[PBEsol] antipolar orthorhombic (Pbca) Hf0.25Zr0.75O2 with Sc on 12.5% of the cation sites and compensating vacancies on 3.12% of the O sites, stress-free, one quasi-random Zr21Hf7Sc4O62 cell (remark: not checked against measurements): ΔE vs. Pca2_1 = -4.3 meV per formula unit
[HSE06 on r2SCAN+rVV10 geometries] tetragonal (P42/nmc) phase of HfO2 doped with Eu on 6.25% of cation sites, with 1.56% of the O sites vacant for charge compensation, zero stress, one Hf30Eu2O63 special quasirandom structure (SQS) (remark: the same calculation in r2SCAN+rVV10 missed its lab check; the tetragonal cell is distorted, and is tetragonal only on average): ΔE vs. Pca2_1 = 27.2 meV per formula unit
[LDA] ZrO2 in the monoclinic P21/c phase, La substituting on 6.25% of cation sites and Cl on 3.12% of anion sites, zero stress, one Zr30La2O62Cl2 special quasirandom structure (SQS) (remark: not checked against measurements): ΔE vs. Pca2_1 = -36.7 meV per formula unit
[LDA] antipolar orthorhombic (Pbca) HfO2 co-doped with 3.12 cat.% Mg and 6.25 cat.% Ta, zero stress, one Hf29Ta2MgO64 special quasirandom structure (SQS) (remark: not checked against measurements): ΔE vs. Pca2_1 = -18.0 meV per formula unit
[r2SCAN+rVV10] antipolar orthorhombic (Pbca) Hf0.5Zr0.5O2 with Se on 3.12% of the anion sites, stress-free, one quasi-random Hf16Zr16O62Se2 cell (remark: not checked against measurements): ΔE vs. Pca2_1 = -19.1 meV per formula unit
[PBEsol] monoclinic (P21/c) HfO2 with Y on 12.5% of the cation sites and compensating vacancies on 3.12% of the O sites, with the dopants filling adjacent cation planes in turn, normal to the polar phase's c axis, stress-free, Hf28Y4O62 cell (remark: not checked against measurements; a more distorted form of the stress-free polar phase is lower): ΔE vs. Pca2_1 = -34.3 meV per formula unit
[r2SCAN] scandium and phosphorus co-doped tetragonal-phase Hf0.5Zr0.5O2 (P42/nmc), at 3.12% and 3.12% of cation sites, respectively, zero stress, one Hf15Zr15ScPO64 special quasirandom structure (SQS) (remark: the same calculation in r2SCAN+rVV10 missed its lab check): ΔE vs. Pca2_1 = -14.2 meV per formula unit
[PBEsol] silicon-doped Hf0.75Zr0.25O2, orthorhombic, space group Pbcn (No. 60), 3.12% cation-site doping, zero stress, one Hf23Zr8SiO64 special quasirandom structure (SQS) (remark: not checked against measurements): ΔE vs. Pca2_1 = 53.4 meV per formula unit
[r2SCAN] non-polar orthorhombic (Pbcn) HfO2 with La on 6.25% of the cation sites, compensating vacancies on 1.56% of the O sites and uncompensated vacancies on 1.56% of the O sites, stress-free, one quasi-random Hf30La2O62 cell (remark: not checked against measurements): ΔE vs. Pca2_1 = 37.4 meV per formula unit
[r2SCAN] tetragonal (P42/nmc) HfO2 with Ca on 3.12% of the cation sites and Nb on 6.25% of the cation sites, stress-free, one quasi-random Hf29Nb2CaO64 cell (remark: the same calculation in r2SCAN+rVV10 missed its lab check; the tetragonal cell is distorted, and is tetragonal only on average): ΔE vs. Pca2_1 = 52.4 meV per formula unit
[r2SCAN+rVV10] m-HfO2 (P21/c) with 1.56% N and 1.56% F on the anion sublattice, Hf32O62NF cell at its equilibrium lattice parameters (remark: not checked against measurements): ΔE vs. Pca2_1 = -47.4 meV per formula unit
[HSE06 on r2SCAN+rVV10 geometries] P21/c HfO2 with 3.12% of the cations replaced by Al and 3.12% by V, zero stress, one Hf30AlVO64 special quasirandom structure (SQS) (remark: not checked against measurements): ΔE vs. Pca2_1 = -69.5 meV per formula unit
[r2SCAN] vacancy-compensated Ho-doped ZrO2 in the antipolar Pbca structure, 12.5% Ho on cation sites, 3.12% V_O on O sites, zero stress, one Zr28Ho4O62 special quasirandom structure (SQS) (remark: not checked against measurements; a more distorted form of the stress-free polar phase is lower): ΔE vs. Pca2_1 = -14.8 meV per formula unit
[r2SCAN+rVV10] Hf0.5Zr0.5O2:Al,Ti (antipolar Pbca, Al = 6.25% of cations, Ti = 3.12% of cations, compensating V_O = 1.56% of O sites), zero stress, one Zr15Hf14Al2TiO63 special quasirandom structure (SQS) (remark: not checked against measurements): ΔE vs. Pca2_1 = -3.2 meV per formula unit
[HSE06 on r2SCAN+rVV10 geometries] antipolar orthorhombic (Pbca) ZrO2 co-doped with 3.12 cat.% Al and 3.12 cat.% V, zero stress, one Zr30AlVO64 special quasirandom structure (SQS) (remark: not checked against measurements): ΔE vs. Pca2_1 = 15.8 meV per formula unit
[LDA] magnesium and niobium co-doped tetragonal-phase HfO2 (P42/nmc), at 3.12% and 6.25% of cation sites, respectively, zero stress, one Hf29Nb2MgO64 special quasirandom structure (SQS) (remark: the same calculation in r2SCAN+rVV10 missed its lab check): ΔE vs. Pca2_1 = 56.3 meV per formula unit